Simulation summary

ordered Cs0.75Rb0.25Br (space group Cmmm) by HSE06 -> theoretical band gap 5.43 eV
LuTiSbO6 (space group P312) by r²SCAN (remark: doubtful) -> reciprocal of the direction-averaged inverse hole effective mass 2.430 m_e